First-principles data

Crystal  Symmetry  Case  Functional  Remark  Result
rhombohedral YOF  -  interstitial As (As_i), atoms exchanged with reservoirs of the pure elements  rev-vdW-DF2 with HSE06 band edges  a lower state may be missing; not checked against measurements  defect formation energy E^f for a mid-gap Fermi level 6.36 eV; stable charge state q at midgap EF 1 e
4H-SiC (P63mc) with P on 0.781% of the C sites (3.8×10²⁰ cm⁻³)  -  periodic array of neutral dopants, site beside 4 Si (quasi-cubic), at the undoped r2SCAN lattice, site symmetry 3m, no spin-orbit coupling  r2SCAN  the same calculation in HSE06 missed its lab check; another form is close in energy, and other methods may prefer it  Fermi energy referenced to the VBM 2.764 eV
Co  P63/mmc  cleavage through a sheet of Al on Co sites in the (0001) plane, 4.78 Al per nm² or 1 per 4 primitive cells of the plane, neutral cell, cut between atomic planes 1.98 Å apart  PBEsol  -  max. atomic magnetic moment (rigid opening displacement δ = 0.25 Å) 1.68 Bohr magnetons; max. atomic magnetic moment (rigid opening displacement δ = 0.45 Å) 1.73 Bohr magnetons; max. atomic magnetic moment (rigid opening displacement δ = 0.54 Å) 1.74 Bohr magnetons; max. atomic magnetic moment (rigid opening displacement δ = 0.65 Å) 1.75 Bohr magnetons; max. atomic magnetic moment (rigid opening displacement δ = 0.9 Å) 1.76 Bohr magnetons; max. atomic magnetic moment (rigid opening displacement δ = 1.4 Å) 1.78 Bohr magnetons
Ta-O bond breaking by F⁻(aq) in Ta2O5 modeled as a TaO(OH)2-OTaO(OH)2 cluster  -  extra explicit waters: 3, etchant: 1 M, path: new group binds to the metal first  ωB97M-V/SMD//B3LYP-D4  this method missed its lab check; the metal has fewer neighbors than in many solids, so may react far more easily than its film; the metal may hold too few waters; ωB97M-V's barriers on metals are below measured ones; forms with a further bridge, which can be much lower, were left out  activation free energy at 25 °C (largest rise from the reactants or any earlier minimum) 57.1 kJ/mol; log10 of the reaction rate per bond in 1/s from the Eyring equation at 25 °C with 1 M etchant 2.8
gas-phase reaction GeMe3(CH2tBu) → GeMe3 + CH2tBu  -  -  CCSD(T)//PBE0-D3(BJ)  -  bond dissociation enthalpy (BDE) at 298 K 328.6 kJ/mol
methylated amorphous SiO2 (a model of SiOCH), with 2.8 Si-CH3 and 1.4 OH per nm²  -  reaction O-[C3H9Si]* + HfCl4 → O-HfCl3* + [C3H9Si]Cl at a full inhibitor layer of (dimethylamino)trimethylsilane (bound by SiMe3(NMe2) + H* → SiC3H9* + C2H7N; 0.7 per nm²), 1.45 nm² cell, gas at 10 Pa  transition-state theory on HSE06-D3(BJ)//r²SCAN+rVV10  not checked against measurements; one patch of a glass that a learned potential made; the slab may have a lower form; with estimated vibrations  log₁₀ of the net reaction rate per surface site (s⁻¹) at 150 °C, side reactions ignored -10.4; log₁₀ of the net reaction rate per surface site (s⁻¹) at 250 °C, side reactions ignored -8.4; log₁₀ of the net reaction rate per surface site (s⁻¹) at 350 °C, side reactions ignored -7.0
gas-phase reaction W(NMe2)6 + H2O → W(NMe2)5(OH) + HNMe2  -  -  transition-state theory on r²SCAN-D4//PBE0-D3(BJ)  not checked against measurements; the barrier from the reactants' complex may be much higher  log10 of the pseudo-first-order rate coefficient (s⁻¹) at 200 °C under 100 Pa of the co-reactant -18.4; log10 of the pseudo-first-order rate coefficient (s⁻¹) at 300 °C under 100 Pa of the co-reactant -14.8; log10 of the pseudo-first-order rate coefficient (s⁻¹) at 400 °C under 100 Pa of the co-reactant -12.3
an isolated pair of neutral Mn and Bi atoms  -  lowest electronic state found, spin-unrestricted  scalar-relativistic ωB97M-V  unlike r2SCAN's  number of unpaired electrons (nα − nβ) at r = 0.7 Å 0.00; number of unpaired electrons (nα − nβ) at r = 1.8 Å 2
reaction TaI5(g) + 2 SiHCl3(g) + 9/2 H2(g) → TaSi2(s) + 6 HCl(g) + 5 HI(g)  -  -  RPBE//rev-vdW-DF2  this method missed its lab check, putting depositions too far uphill  reaction energy from total electronic energies 6.09 eV; ΔrG at 200 °C, pi = 1 bar for every gas 3.50 eV; ΔrG at 300 °C, pi = 1 bar for every gas 3.00 eV; ΔrG at 400 °C, pi = 1 bar for every gas 2.51 eV
wurtzite GaN  P63mc  Au on Ga's site, in its lowest form at each charge  DD-r²SCAN  not checked against measurements  relaxation volume in charge state -1 with the Fermi level at the valence band maximum 8.6 Å³; V_rel (q = -1, EF = CBM) 2.6 Å³; change in formation energy per unit tensile biaxial strain in the (001) plane for charge state -1 with the Fermi level at the valence band maximum -190 meV/%; strain derivative of the defect formation energy under uniaxial tension along [100], charge state -1, Fermi level at the VBM -64 meV/%
otherwise clean GaAs(110) surface  -  reaction CH3* + H* → CH4(g) (recombinative desorption) at two bonded surface atoms (Ga-CH3 and As-H), slab model with a 1.35 nm² lateral cell  r²SCAN+rVV10  -  d(C–H) at the TS (bond formed) 1.59 Å; R(Ga-C) in the transition-state geometry, bond broken 2.13 Å; R(As-H) in the transition-state geometry, bond broken 1.82 Å; lower bound on the imaginary frequency of the transition state 1127 cm-1
ZnGaInO4  P2/m  oxygen–zinc divacancy (VO–VZn), with an ordered cation distribution, O site with local environment 2 Ga + 2 Zn, mean neighbour distance 1.99 Å, net spin moment 0 μB when the charge is +2 and 1 μB when it is +1, in a metastable geometry when it is +1  HSE06  one charge is never the lowest (negative U)  (+/2+) level relative to the valence band maximum 2.94 eV; (+/2+) level's depth below the conduction band minimum 0.08 eV